Computed values

formula	case	functional	remark	X-ray absorption onset E_onset at the O K edge (0.25 Mb criterion) [eV]	O K-edge XAS centroid (528–548 eV) [eV]	O K-edge NEXAFS peak position (1st of 3) [eV]	position of the 2nd of 3 oxygen K-edge absorption peaks [eV]	O K-edge absorption peak energy (3rd of 3 peaks) [eV]
amorphous InGaZnO4	O atom (neighbours Ga at 1.93 Å (which has 4 O), In at 2.16 Å (5 O), In at 2.17 Å (6 O), In at 2.34 Å (6 O); 2.5 Å from the defect) at an O vacancy (charge 0; the missing O was bonded to 3 In and 1 Ga; nearest metals In at 1.8 Å, In at 2.0 Å, In at 2.2 Å, Ga at 2.4 Å and Ga at 3.3 Å), broadening = 1 eV, energy calibrated to expt. ZnO peak	LAK with a full core hole on r2SCAN geometries	such values missed their lab check; a learned potential made the glass	531.87	538.47	534.2	538.3	540.3